| Compound | Symmetry | Method | Ferromagnetic stabilization energy relative to the lowest competing magnetic order [meV per magnetic atom] |
|---|---|---|---|
| monoclinic IrMg₂O₆Tc | Pc | r2SCAN | -24 |